At the DLPNO-CCSD(T)/CBS//B3LYP-D4 plus ωB97M-V/SMD solvation level, the aqueous cleavage of the Si-Si bond of SiH3-SiH3 (a cluster model of silicon) by F⁻ (extra explicit waters: 4, etchant: 1 M, mechanism: associative) (remark: this method missed its lab check; rough, as its top isn't a saddle) shows a Gibbs energy barrier at 25 °C (largest rise from the reactants or any minimum reached first) of 89.7 kJ/mol and a log10 of the Eyring rate per bond in s⁻¹ (25 °C, 1 mol/L of etchant) of -2.9. At the r²SCAN+rVV10 on r²SCAN geometries level, (111) cleavage through a layer of substitutional Bi on Cu sites in copper (No. 225) (bismuth sheet concentration 2.01/nm², equivalent to 1 in every 9 primitive planar cells, neutral supercell, split at an interlayer distance of 2.06 Å) (remark: not checked against measurements) shows a change in the rigid work of separation per Bi atom (from the pure crystal's) of -1.85 eV, a peak traction (in rigid separation, estimated at r2SCAN's peak opening) of 20.0 GPa and a relative change in the peak traction (from the pure crystal's, estimated at r2SCAN's peak opening) of -16.9 %. According to DD-RSH-CAM, interstitial W in rhombohedral LaAlO3 (R-3c) (remark: a lower state may be missing; spin-orbit coupling matters here, and is left out; less sure for a partly filled d or f shell; r2SCAN misplaces the host's 4f levels; the host's gap may be too wide; this method missed its lab check) has a transition level above valence band (+2/+1) of 4.28 eV and a transition level below conduction band (+2/+1) of 2.14 eV. According to r²SCAN+rVV10 on r²SCAN geometries, one impact of a neutral 25 eV Ar atom on hydroxylated α-Al2O3(0001), with 15.3 bridging OH per nm² (incident along the normal, on a line that passes 1.44 Å from H 0.8 Å above the top and 0.95 Å from O at the top, slab at 0 K, at the moment of the greatest force on the projectile) (remark: not checked against measurements; one trajectory, not a mean) has a potential energy (relative to the slab at rest and the projectile far away) of 7.18 eV. At the rev-vdW-DF2 level, an ordered monolayer of C6H6O (R-OH → RO* + ½ H2, R = phenyl) on clean NiAl(110) surface (molecular coverage 4.33 nm⁻², 2 per periodic cell) (remark: not checked against measurements) shows a reaction energy per molecule (from the uncoated surface and the gas, negative if favourable) of -1.19 eV, a reaction energy per area (from the uncoated surface and the gas, negative if favourable) of -5.1 eV/nm² and a work function of the uncoated surface of 4.92 eV. According to HSE06 at r²SCAN's lattice, the Si_Ga–Ca_Ga complex in wurtzite gallium nitride (charge state 0, C1 symmetry) has a mean distance from Si to 2 N neighbours (for the defect's Si) of 1.747 Å. According to PBEsol, structurally amorphous Ru36W54C10 (quenched from the melt) (remark: a learned potential made the glass) has a typical distance from C to the nearest C of 3.47 Å, a typical distance from C to the nearest Ru of 2.09 Å, a typical distance from C to the nearest W of 2.10 Å, a typical distance from Ru to the nearest Ru of 2.62 Å, a typical distance from Ru to the nearest W of 2.54 Å and a typical distance from W to the nearest W of 2.66 Å. According to LAK on r²SCAN geometries, a Ga atom (bonded to 4 O; 3.82 Å from the defect) at an O vacancy (charge 0; the missing O was bonded to 1 In and 2 Zn; nearest metals Zn at 1.2 Å, In at 1.8 Å, Zn at 2.5 Å, Zn at 3.3 Å and Zn at 3.3 Å) in amorphous InGaZnO_x (In/Ga/Zn molar ratio 2/1/3) (remark: such values missed their lab check; a learned potential made the glass) has a quadrupole coupling C_Q of ⁷¹Ga of -12.5 MHz. At the rev-vdW-DF2//r²SCAN+rVV10 level, the reaction Zn* + 2 F* + 2 HCOOH(g) → Zn(HCOO)2(g) + 2 HF(g) at the added Zn atom (originally bonded to 5 F) on ZnF2(110) with one added ZnF2 unit (1.65 nm² cell) (remark: r2SCAN+rVV10 missed its lab check on which materials etch) shows an overall reaction energy per atom removed of 1.44 eV. At the PBE0-D3(BJ) on r²SCAN+rVV10 geometries level, one H2 molecule in GeSe in non-crystalline form (remark: not checked against measurements; a learned potential made the glass; in some cells the top is approximate, as no saddle converged, or a lower path may be missing) shows a barrier to permeation (highest point of the easiest path through the glass, relative to the free gas, median over 5 cells) of 0.65 eV and a barrier to diffusion (highest point of the easiest path through the glass, relative to the lowest site, median over 5 cells) of 0.69 eV. According to RPBE//rev-vdW-DF2, SiHI2 adsorbed on Si-terminated tetragonal MoSi2(112) precovered with 1.8 C6H6 per nm² (1.65 nm² cell) (remark: the same calculation in rev-vdW-DF2 missed its lab check on clean surfaces; an adsorbed state may be short-lived; the clean surface's cell may differ in width) has a change in adsorption energy from the clean surface (positive if weaker) of 0.47 eV. At the DD-PBE0 on HSE06 geometries level, In on Zr's site in monoclinic ZrO2 (P21/c) (charge 0, spin 1/2, about C1 symmetry, nucleus: O with 2 Zr at 2.02 to 2.15 Å and 1 In at 2.12 Å, 3.04 Å from the atom with the most spin) (remark: a lower, rearranged state exists) shows an isotropic ¹⁷O hyperfine coupling a of -1.95 MHz, an axial ¹⁷O hyperfine coupling b (A∥ = a + 2b) of -3.51 MHz, a quadrupole coupling eQVzz/h of ¹⁷O of -2.66 MHz and a net spin on the atom (in its Voronoi cell) of 0.018 electrons. At the LAK on r²SCAN geometries level, a Ga atom (bonded to 4 O at 1.81 to 1.86 Å) in amorphous In-Ga-O with In:Ga = 1:2 (no defects, quench #8) (remark: such values missed their lab check; a learned potential made the glass) shows a quadrupole coupling C_Q of ⁷¹Ga of 13.9 MHz. At the r²SCAN ΔSCF on r²SCAN+rVV10 geometries level, a Zr atom (in Cl3Zr; bonded to 3 Cl, and to 2 F of the surface) of reacted ZrCl4 (split into Cl3FZr (with F from the slab, on F) and Cl (on Si)) on Si(111), with one F on each top Si atom (coverage 0.87 per nm²) (remark: not checked against measurements; an idealized termination; other products may be lower; less sure, as electrons probably drifted into a level that the hole pulls down; less sure for a transition metal in a compound) shows a core-level Zr 3d5/2 binding-energy shift (relative to Zr bonded to 4 Cl in gaseous ZrCl4) of -0.58 eV and a final-state (screening) part of the Zr 3d5/2 shift (relative to Zr bonded to 4 Cl in gaseous ZrCl4) of -1.03 eV. At the rev-vdW-DF2 level, an ordered monolayer of the thiol C6HF5S (R-SH → RS* + ½ H2, R = pentafluorophenyl) on bare TiN(100) (3.2 molecules per nm², 2 per cell) shows a mean number of bonds to the surface of 2.5 per molecule, a mean bond length from the molecule's F to the surface's Ti of 2.56 Å and a mean bond length from the molecule's S to the surface's Ti of 2.58 Å. At the ωB97M-V/SMD//B3LYP-D4 level, the transition state in the aqueous cleavage of the Ti-O bond of Ti(OH)3-OTi(OH)3 (a cluster model of TiO2) by water (helped by NH3) (3 further explicit waters, etchant at 1 mol/L, hydrolysis; at this point: Ti-O breaks) shows a Ti-O Wiberg bond order (bond to the leaving group) of 0.06.